Cu (Fm-3m), Co impurity on the (111) surface, unreconstructed, with the B step (close-packed, with a triangular microfacet), on the vicinal (332) surface with terraces 11.7 Å wide, one Co per 7.6 Å of step, with Co as an adatom on the terrace, in an hcp hollow
functional: GGA-PBEsol
Co magnetic moment: 1.9 μB

titanium silicide TiSi2 (Fddd), cobalt diffusion via vacancies, starting from Co on Si's site and a vacancy of Si, whose lowest pair has Co moved to Ti's site, axes a < b < c
functional: PBEsol on r²SCAN geometries
transition-state cobalt magnetic moment: 0 μB

hafnium carbide HfC (Fm-3m), cobalt diffusion via vacancies, on Hf's site, paired with a vacancy of Hf
functional: PBEsol on r²SCAN geometries
transition-state cobalt magnetic moment: 0 μB

titanium silicide TiSi (Pnma), cobalt atom occupying a silicon lattice site
functional: PBEsol on r²SCAN geometries
Co magnetic moment: 0 μB